Within HISS, the (100) surface of La5Se4S in I4/mmm (8.5 Å film) (remark: doubtful: it includes the strain energy of another functional's geometry) is found to have a surface energy γ of 0.96 J m⁻².
The (100) surface plane of PtNi₈ in I4/mmm (3.7 Å film) was studied in HSEsol (remark: doubtful: it includes the strain energy of another functional's geometry), where its surface energy γ equals 1.80 J m⁻².